Relaxed structures from a DFT study of HfCp(NMe2)3 adsorbed on fluorinated β-Ga2O3(010), with 2.9 terminal F and 8.7 bridging F per nm²

They can include metastable forms and reference structures, such as a clean host or a free molecule. Learned potentials proposed many of the starting structures, and made any amorphous part.

A slab (C11F32Ga48H23HfN3O56), relaxed in r2SCAN+rVV10 with the first 48 atoms held:
174
Lattice="11.595 0 0 -2.9132 11.8541 0 0 0 34" pbc="T T F"
F 0.421 1.846 5.002
F 6.207 1.847 5.006
F 2.45 10.017 5.001
F 8.243 10.016 5
F 1.438 5.93 5.186
F 7.235 5.929 5.186
F 4.337 5.929 5.371
F 10.134 5.93 5.371
Ga 0.072 5.023 6.224
Ga 5.868 5.022 6.224
Ga 2.802 6.839 6.224
Ga 8.6 6.838 6.224
F 1.545 0.019 6.572
F 7.342 0.02 6.572
Ga 1.179 1.976 6.566
Ga 6.975 1.976 6.567
O 1.456 3.825 6.609
F 4.438 3.794 6.647
O 7.253 3.825 6.608
F 10.237 3.793 6.646
O 1.418 8.035 6.608
O 7.216 8.034 6.609
F -1.565 8.067 6.646
F 4.232 8.066 6.645
Ga 1.692 9.885 6.566
Ga 7.489 9.884 6.566
F 1.327 11.842 6.574
F 7.125 11.844 6.573
O 0.003 5.939 7.832
O 2.871 5.923 7.832
O 5.801 5.938 7.832
O 8.669 5.922 7.832
O 2.711 2.022 7.922
O 8.508 2.022 7.923
Ga 2.882 4.02 7.894
Ga 8.68 4.019 7.893
Ga -0.009 7.841 7.893
Ga 5.79 7.84 7.894
O 0.161 9.838 7.921
O 5.959 9.839 7.92
Ga 4.268 1.071 8.055
Ga 10.066 1.071 8.054
O 0.104 1.823 8.086
O 5.9 1.823 8.087
O 2.77 10.037 8.085
O 8.567 10.038 8.085
Ga -1.396 10.79 8.053
Ga 4.402 10.79 8.053
Ga -0.036 4.837 9.309
Ga 5.754 4.843 9.328
Ga 2.905 7.018 9.309
Ga 8.723 7.012 9.314
O 4.144 3.974 9.399
O 9.952 3.958 9.377
O -1.281 7.911 9.369
O 4.519 7.885 9.372
O 1.542 3.849 9.479
O 7.328 3.837 9.469
O 1.34 8.032 9.467
O 7.14 7.997 9.46
O 4.264 0.096 9.629
O 10.069 0.059 9.584
Ga 7.126 1.849 9.561
Ga 1.346 1.872 9.568
Ga 1.522 10.037 9.566
Ga 7.33 10.002 9.553
O -1.392 11.817 9.574
O 4.42 11.796 9.581
O 0.028 5.885 10.831
O 8.605 5.97 10.839
Ga 2.986 4.092 10.945
Ga 8.76 4.061 10.886
O 5.845 5.824 10.894
O 2.795 6.009 10.853
Ga 5.719 7.747 10.868
Ga -0.097 7.815 10.884
O 2.797 2.091 11.038
O 8.59 2.075 10.982
O 0.089 9.818 10.988
O 5.901 9.758 10.968
Ga 10.175 1.083 11.12
O 5.973 1.934 11.089
O 0.173 1.981 11.08
O 8.525 9.886 11.054
O 2.682 9.957 11.086
Ga -1.486 10.802 11.112
Ga 4.327 10.755 11.106
Ga 4.362 1.064 11.24
Ga 0.004 4.856 12.337
Ga 2.819 7.095 12.331
O -1.361 7.77 12.346
O 4.487 7.758 12.327
O 9.961 4.128 12.405
Ga 5.77 4.796 12.435
Ga 8.629 6.966 12.369
Ga 7.261 1.85 12.545
O 1.56 3.944 12.525
O 7.369 3.897 12.54
O 4.108 4.141 12.496
O 7.083 7.924 12.486
O 1.233 7.977 12.479
Ga 7.26 9.914 12.522
O 1.46 0.036 12.602
Ga 1.477 1.944 12.575
Ga 1.443 10.035 12.608
O 4.41 11.802 12.612
O 7.236 11.813 12.586
O 4.324 0.086 12.829
F 3.026 9.57 13.677
F -0.152 2.134 13.756
F 5.758 2.08 13.75
O 8.685 2.075 13.821
F 0.073 5.956 13.808
F 2.883 6.083 13.845
Ga 5.563 7.849 13.837
Ga -0.26 7.923 13.835
F 8.798 9.71 13.808
O 0.003 9.755 13.842
Ga 8.82 3.944 13.88
F 5.958 5.945 13.883
F 8.626 5.95 13.885
O 5.899 9.677 13.868
O 2.778 2.199 13.991
Ga 2.904 4.097 14.069
Ga 10.067 0.873 14.184
Ga 4.509 10.824 14.186
Ga -1.385 10.955 14.186
Ga 4.237 1.117 14.515
F 0.016 0.022 15.073
F 4.474 4.084 15.221
F 3.169 11.466 15.179
F -0.141 11.808 15.302
F 5.919 11.803 15.261
H -0.028 4.345 15.415
F 4.798 7.731 15.428
F -0.847 7.715 15.478
F 9.063 4.101 15.614
H 0.727 2.772 15.72
H 6.874 1.382 15.819
H 1.039 6.297 15.777
H 6.392 3.072 15.882
N 2.041 4.423 15.871
C 0.707 3.812 16.02
H 2.775 6.422 16.111
C 1.879 5.84 16.297
N 4.827 1.699 16.4
C 6.275 2.104 16.355
H 1.97 1.291 16.686
H 0.374 3.882 17.059
H 6.58 4.986 17.059
Hf 3.718 3.558 17.165
H 4.485 6.598 17.207
H 2.593 11.711 17.234
H 3.766 0.11 17.353
C 4.731 0.6 17.406
H 6.658 2.153 17.37
H 1.632 5.867 17.363
C 1.639 1.469 17.708
H 0.552 1.608 17.682
C 5.783 4.909 17.783
C 4.658 5.756 17.858
H 1.837 0.553 18.282
N 2.311 2.612 18.309
H 4.86 1.015 18.411
C 5.67 3.944 18.808
C 3.843 5.307 18.929
H 6.375 3.161 19.035
H 2.91 5.748 19.246
H 0.617 2.898 19.517
C 4.477 4.187 19.514
C 1.71 2.842 19.61
H 2.046 3.77 20.063
H 1.928 2.017 20.304
H 4.123 3.608 20.351
